{"formula": "AgGaAl4S8", "sg": "P-42m", "xc": "r2SCAN", "rigidity modulus [GPa]": 22, "Young's modulus [GPa]": 57}
{"formula": "InB3O6", "sg": "C2, monoclinic", "xc": "r2SCAN", "rigidity modulus [GPa]": 22, "Young's modulus [GPa]": 61}
{"formula": "InGeO2", "sg": "R3m, rhombohedral", "xc": "r2SCAN", "rigidity modulus [GPa]": 26, "Young's modulus [GPa]": 65}
{"formula": "BaGa2As2", "sg": "P21/c, monoclinic", "xc": "r2SCAN+rVV10", "rigidity modulus [GPa]": 28, "Young's modulus [GPa]": 69}